Simulation summary

According to EAM (force field), Ni9PtFe2 in Cmmm has a bulk modulus B0 of 179 GPa.
According to MACE-MPA-0+D3(BJ) (machine-learned potential), Sc8InGaAl2N12 in P-1 has a bulk modulus B0 of 218 GPa.
At the SevenNet-l3i5 (machine-learned potential) level, TiGeSi2N4O2 in P1 shows a bulk modulus B0 of 94 GPa.
At the PET-OMat-S (machine-learned potential) level, WNb2Ta3C6 in P-62m shows a bulk modulus B0 of 290 GPa.